- CsHf2Ge2As2 (I4/mmm): r²SCAN+rVV10 crystallographic density D_x 8.23 g cm⁻³, decomposition energy ΔE_d (compound minus competing phases) 24 meV per atom, cohesive energy E_c 4.80 eV atom⁻¹, density of states at the Fermi level 0.18 per eV per atom
- SrTeSe3 (Pnma, #62): r²SCAN+rVV10 crystallographic density D_x 5.57 g cm⁻³, decomposition energy ΔE_d (compound minus competing phases) 23 meV per atom, cohesive energy E_c 3.48 eV atom⁻¹
- Sc3W8N16 (R-3m, #166): DFT-r2SCAN crystallographic density D_x 11.06 g cm⁻³, decomposition energy ΔE_d (compound minus competing phases) 36 meV per atom, cohesive energy E_c 6.51 eV atom⁻¹, density of states at the Fermi level 0.22 per eV per atom
- BaNi5Ga3 (P4/mbm, #127): DFT-r2SCAN crystallographic density D_x 7.38 g cm⁻³, decomposition energy ΔE_d (compound minus competing phases) 48 meV per atom, cohesive energy E_c 4.06 eV atom⁻¹, density of states at the Fermi level 0.60 per eV per atom
- TiV4O12 (P213, #198): DFT-r2SCAN crystallographic density D_x 2.77 g cm⁻³, decomposition energy ΔE_d (compound minus competing phases) 40 meV per atom, cohesive energy E_c 5.98 eV atom⁻¹
- CaCu8Cd15In7BS32 (P1, #1): r²SCANh crystallographic density D_x 4.64 g cm⁻³, decomposition energy ΔE_d (compound minus competing phases) 42 meV per atom
- Y2WO6 (P212121): DFT-r2SCAN crystallographic density D_x 6.50 g cm⁻³, cohesive energy E_c 7.00 eV atom⁻¹ [measured: Y2WO6 (P21/m): density 6630 kg/m³]
- LaP5O14 (P21/c): DFT-r2SCAN crystallographic density D_x 3.23 g cm⁻³, decomposition energy ΔE_d (compound minus competing phases) -30 meV per atom, cohesive energy E_c 5.58 eV atom⁻¹
- Cu3Mg16O19 (P1, #1): r²SCAN+U crystallographic density D_x 4.14 g cm⁻³, decomposition energy ΔE_d (compound minus competing phases) 30 meV per atom
- CaFeB4 (Pbam, #55): DFT-r2SCAN crystallographic density D_x 4.09 g cm⁻³, decomposition energy ΔE_d (compound minus competing phases) 48 meV per atom, cohesive energy E_c 5.60 eV atom⁻¹, density of states at the Fermi level 0.02 per eV per atom
- Fe12Sb2O21 (P2/c, #13): r²SCAN+U crystallographic density D_x 5.37 g cm⁻³, decomposition energy ΔE_d (compound minus competing phases) 25 meV per atom
- Mo6N7 (P63mc): DFT-r2SCAN crystallographic density D_x 8.72 g cm⁻³, decomposition energy ΔE_d (compound minus competing phases) 128 meV per atom, cohesive energy E_c 5.64 eV atom⁻¹, density of states at the Fermi level 0.37 per eV per atom